DFT results

ordered ZnS0.75Se0.25 (P3m1), (0001)-plane biaxial strain: +1.5%; WC; energy relative to the unstrained cell 3.585 meV/atom; mean in-plane stress, positive in tension 2.169 GPa
gamma′-Co4N, applied [001]–[110] shear of +3.38%; MACE-MPA-0 (machine-learned potential); energy relative to the unstrained cell 3.469 meV/atom; shear stress 3.265 GPa
NaLaHfSnO6 (I-4), uniaxial strain ε = +1.6% along [110]; r²SCAN; energy relative to the unstrained cell 2.376 meV/atom; uniaxial stress, positive in tension 3.822 GPa
SnGeBi4Te8 (C2/m), (001)-plane biaxial strain: -1.5%; GFN1-xTB (tight binding) (remark: doubtful: it relaxed to a cell whose proportions differ from the given one's by over 8%); energy relative to the unstrained cell 1.701 meV/atom; mean in-plane stress, positive in tension -0.725 GPa
MgCdSn2Se4 (Cmmm), uniaxial strain ε = +1.6% along [001]; SevenNet-l3i5 (machine-learned potential); energy relative to the unstrained cell 1.044 meV/atom; uniaxial stress, positive in tension 0.841 GPa
Pb3Cd2Se5 (C2/m), (001)-plane biaxial strain: -1%; r²SCAN; energy relative to the unstrained cell 2.007 meV/atom; mean in-plane stress, positive in tension -1.101 GPa
Ti2MnFe (P4/mmm), +2.25% biaxial strain in the (001) plane; CHGNet 0.3.0 (machine-learned potential); energy relative to the unstrained cell 8.484 meV/atom; mean in-plane stress, positive in tension 4.518 GPa
ordered Sn0.5Ge0.5Te (C2/m), +1.5% biaxial strain in (100), no Poisson relaxation; r²SCAN; energy relative to the unstrained cell 3.392 meV/atom; mean in-plane stress, positive in tension 1.157 GPa
ZnP2O6 (C2/c), +6.75% shear strain between [001] and [010]; SevenNet-0+D3(BJ) (machine-learned potential); energy relative to the unstrained cell 7.693 meV/atom; shear stress 3.162 GPa
Ag3Cu4Al3 (P3m1), (0001)-plane biaxial strain: +3%; PBEsol (remark: doubtful); energy relative to the unstrained cell 12.58 meV/atom
Ge5Si3 (Pmm2), +1.5% uniaxial strain along [100]; Tersoff (force field); energy relative to the unstrained cell 2.204 meV/atom; uniaxial stress, positive in tension 2.178 GPa
ordered Si2.75Ge0.25N4 (P1), uniaxial strain ε = +1% along [001]; r²SCAN; energy relative to the unstrained cell 1.084 meV/atom; uniaxial stress, positive in tension 3.569 GPa
NaCuO (I4/mmm), -3.6% biaxial strain in the (001) plane; PBE; energy relative to the unstrained cell 18.05 meV/atom
H (Cmmm), +2.25% shear strain between [010] and [100]; LDA (remark: doubtful: this method may have relaxed the cell to another structure than the given one); energy relative to the unstrained cell 0.177 meV/atom; shear stress -0.198 GPa
In2AlAs2Sb (P3m1), (0001)-plane biaxial strain: -0.8%; PBEsol; energy relative to the unstrained cell 1.285 meV/atom; mean in-plane stress, positive in tension -0.902 GPa
cubic SnO2 (Pa-3), (111)-plane biaxial strain: -1%; CHGNet 0.3.0 (machine-learned potential); energy relative to the unstrained cell 2.047 meV/atom; mean in-plane stress, positive in tension -3.091 GPa
Sr2ZrTiO6 (I4/m), uniaxial strain ε = -0.75% along [110]; r²SCAN; energy relative to the unstrained cell 0.686 meV/atom; uniaxial stress, positive in tension -2.043 GPa
Pb3ZrTi2O9 (Pm), (001)-plane biaxial strain: +0.75%; PBEsol; energy relative to the unstrained cell 0.770 meV/atom; mean in-plane stress, positive in tension 1.474 GPa
MoW3 (Fm-3m), +2% biaxial strain in the (001) plane, other dimensions held; EAM (force field); energy relative to the unstrained cell 26.01 meV/atom; mean in-plane stress, positive in tension 12.49 GPa
GeSe, 2D sheet, uniaxial ε = +0.8% along the shortest lattice translation; SevenNet-0 (machine-learned potential); energy relative to the unstrained cell 0.119 meV/atom; uniaxial stress, positive in tension 0.117 N/m
Ba2ScTaO6 (Pmm2), (010)-plane biaxial strain: -3%; PBEsol; energy relative to the unstrained cell 31.77 meV/atom; mean in-plane stress, positive in tension -12.98 GPa
YSc3AlN5 (Cm), +1% biaxial strain in (010), no Poisson relaxation; PBEsol; energy relative to the unstrained cell 2.738 meV/atom; mean in-plane stress, positive in tension 4.335 GPa
SrPbHf2O6 (Pmm2), (001)-plane biaxial strain: +3%; PBE (remark: doubtful); energy relative to the unstrained cell 22.21 meV/atom
zinc-blende AlP (F-43m), +2% biaxial strain in the (001) plane; r²SCAN; energy relative to the unstrained cell 6.706 meV/atom; mean in-plane stress, positive in tension 2.633 GPa